Calculated properties

Q: What does PET-OMat-S (machine-learned potential) give for Al2 As3 Bi2 In3 [R3m]?
A: The volume is 31.0 Å³ per atom.

Task: estimate the r2SCAN result for Mg2TeS [Cm].
Answer: volume 27.6 Å³ per atom

Task: estimate the PBE+D4 result for AuCu2I3 [P3m1].
Answer: hole mass (harmonic mean over directions) 0.323 m_e

Task: estimate the MACE-MPA-0 (machine-learned potential) result for Mg6 S7 Zn1 [R-3m] (-0.75% uniaxial strain along [0001]).
Answer: volume 17.5 Å³ per atom

Q: What does GFN1-xTB (tight binding) give for 14H-carborundum [P3m1] (-0.8% biaxial strain in the (0001) plane)?
A: The calculated smallest direct gap is 2.866 eV.
In the lab, unstrained SiC (cubic, F-43m) shows a smallest direct gap of 6.0 eV (300 K).

Task: estimate the PET-MAD-S 1.6+D3(BJ) (machine-learned potential) result for Bi1 F8 Ta1 [Cmmm].
Answer: bulk modulus 54 GPa

Q: What does SevenNet-0 (machine-learned potential) give for Co1 Cr2 Fe1 O6 [R3]?
A: The elastic constant C44 is 39.66 GPa.

Q: What does PBEsol give for Al1 In1 Se3 [C2/m]?
A: The mean distance from the Se site to its first shell of neighbours is 2.593 Å.